{"compound": "hydroxylated alpha-phase Al2O3 (0001) with 15.3 × 10¹⁴ bridging OH groups per cm²", "system": "C atom (in C10H14IrO4; bonded to O and 2 C; C-O 1.25 Å, C-C 1.42 to 1.52 Å; one of 2 alike) of the adsorbed product of the step O-H* + Ir(acac)3 → O-Ir(acac)2* + Hacac, coverage 0.73 × 10¹⁴ cm⁻²", "method": "r2SCAN ΔSCF on r2SCAN+rVV10 geometries", "remark": "its lab check passed, but had no case like this; the product may have lower forms", "core-level C 1s binding energy (from the vacuum level of the adsorbate-free surface, calibrated to one measured line) [eV]": 290.16}
{"compound": "pristine InP(110)", "system": "C atom (bonded to 3 H and Si; one of 3 alike) of intact adsorbed SiMe3(NMe2), coverage 0.68 × 10¹⁴ cm⁻²", "method": "HSE06 ΔSCF on r2SCAN+rVV10 geometries", "remark": "its lab check passed, but had no case like this", "core-level C 1s binding energy (from the vacuum level of the adsorbate-free surface, calibrated to one measured line) [eV]": 289.49}
{"compound": "hydroxylated rutile SnO2(110), with 4.7 terminal OH and 4.7 bridging OH per nm²", "system": "C atom (in C2H5Zn; bonded to 2 H, C and Zn) of the adsorbed product of the step O-H* + ZnEt2 → O-ZnEt* + C2H6, coverage 0.78 per nm²", "method": "HSE06 ΔSCF on r2SCAN+rVV10 geometries", "remark": "its lab check passed, but had no case like this; the product may have lower forms", "core-level C 1s binding energy (from the vacuum level of the adsorbate-free surface, calibrated to one measured line) [eV]": 288.77}
{"compound": "pristine (001) facet of C54-type TiSi2", "system": "C atom (bonded to 2 H, N and C; one of 4 alike) of intact adsorbed Hf(NEtMe)4, coverage 0.64 × 10¹⁴ cm⁻²", "method": "RPBE ΔSCF on r2SCAN+rVV10 geometries", "remark": "its lab check passed, but had no case like this; the thin slab distorts; the surface is metastable, as it has a lower form; the hole is probably overscreened in this small cell; a charge-transfer final state, so the main line may lie higher", "core-level C 1s binding energy (from the Fermi level, calibrated to one measured line) [eV]": 286.60}